Simulation summary

alpha-alumina (space group R-3c), Pt_{i} center, charge -1, spin 1/2, about C1 symmetry, nucleus: O with 3 Al at 1.77 to 1.95 Å, 2.68 Å from the atom with the most spin | DD-PBE0 on HSE06 geometries (remark: this charge is never the stable one) | ¹⁷O A_iso: -41.1 MHz | A_dip(¹⁷O) (A∥ = A_iso + 2A_dip): -3.17 MHz | ¹⁷O NQCC: 1.79 MHz | Voronoi atomic spin population ρ: 0.022 electrons
polar orthorhombic hafnium oxide (space group Pca2_1), nearest-neighbor N_{O}–Ta_{Hf} pair, charge +1, spin 1/2, on the O site with 3 Hf at a mean 2.10 Å, about C1 symmetry, nucleus: O with 3 Hf at 2.03 to 2.15 Å, 2.84 Å from the atom with the most spin | DD-PBE0 on HSE06 geometries (remark: the electron may be partly the host's own) | ¹⁷O A_iso: -6.87 MHz | A_dip(¹⁷O) (A∥ = A_iso + 2A_dip): -3.27 MHz | ¹⁷O NQCC: 1.98 MHz | Voronoi atomic spin population ρ: 0.018 electrons
monoclinic ZrO2 (space group P21/c), Pd on Zr's site, charge -3, spin 1/2, about C1 symmetry, nucleus: O with 4 Zr at 2.10 to 2.31 Å, 4.59 Å from the atom with the most spin | PBEsol on HSE06 geometries | ¹⁷O A_iso: -3.69 MHz | A_dip(¹⁷O) (A∥ = A_iso + 2A_dip): -1.18 MHz | ¹⁷O NQCC: -0.72 MHz | Voronoi atomic spin population ρ: 0.008 electrons
HfZrO4 (HZO) (space group Pc), nearest-neighbor W_{Hf}–H_{i} pair, polar orthorhombic phase, Hf and Zr in alternate (001) planes, charge -1, spin 1, about C1 symmetry, nucleus: O with 1 Hf at 2.03 Å and 2 Zr at 2.03 to 2.13 Å, 2.93 Å from the atom with the most spin | r2SCAN on HSE06 geometries (remark: in a test radical the isotropic part was over 25% off the all-electron value) | ¹⁷O A_iso: -6.30 MHz | A_dip(¹⁷O) (A∥ = A_iso + 2A_dip): -0.79 MHz
α-quartz silica (space group P3_221), nearest-neighbor Al_{Si}–S_{O} pair, charge 0, spin 1/2, about C1 symmetry, nucleus: O with 1 Si at 1.59 Å and 1 Al at 1.69 Å, 3.01 Å from the atom with the most spin | r2SCAN on HSE06 geometries (remark: in a test radical the isotropic part was over 25% off the all-electron value) | ¹⁷O A_iso: -1.81 MHz | A_dip(¹⁷O) (A∥ = A_iso + 2A_dip): -4.05 MHz
beta-Ga2O3 (space group C2/m), Be on Ga's site, charge 0, spin 1/2, on the Ga site with 4 O at a mean 1.84 Å, about Cs symmetry, nucleus: O with 1 Be at 1.98 Å and 2 Ga at 2.09 Å, with the most spin | HSE06 | ¹⁷O A_iso: -51.6 MHz | A_dip(¹⁷O) (A∥ = A_iso + 2A_dip): -134 MHz | ¹⁷O NQCC: -14.2 MHz | electric field gradient asymmetry parameter: 0.03 | Voronoi atomic spin population ρ: 0.919 electrons | s contribution to the site's PAW-sphere spin magnetisation: 0.013 electrons
anatase TiO2 (space group I41/amd), F on O's site next to N on O's site, charge +1, spin 1/2, about Cs symmetry, nucleus: O with 3 Ti at 1.91 to 2.00 Å, 2.75 Å from the atom with the most spin, mean of 2 alike | HSE06 (remark: this charge is never the stable one) | ¹⁷O A_iso: -11.2 MHz | A_dip(¹⁷O) (A∥ = A_iso + 2A_dip): -5.87 MHz | ¹⁷O NQCC: 0.98 MHz | electric field gradient asymmetry parameter: 0.64 | Voronoi atomic spin population ρ: 0.035 electrons | s contribution to the site's PAW-sphere spin magnetisation: 0.002 electrons
HfSiO4 (hafnium silicate) (space group I4_1/amd), nearest-neighbor P_{Si}–H_{i} pair, charge -1, spin 1/2, about C1 symmetry, nucleus: O with 1 P at 1.78 Å and 2 Hf at 2.09 to 2.23 Å, 1.78 Å from the atom with the most spin | DD-PBE0 on HSE06 geometries (remark: this charge is never the stable one) | ¹⁷O A_iso: -111 MHz | A_dip(¹⁷O) (A∥ = A_iso + 2A_dip): -12.6 MHz | ¹⁷O NQCC: -5.13 MHz | Voronoi atomic spin population ρ: 0.097 electrons